CuMgPdO4 (#74); HSE06; largest absolute integrated magnetization in any Cu atomic sphere 0.75 Bohr magnetons; largest absolute integrated magnetization in any O atomic sphere 0.13 Bohr magnetons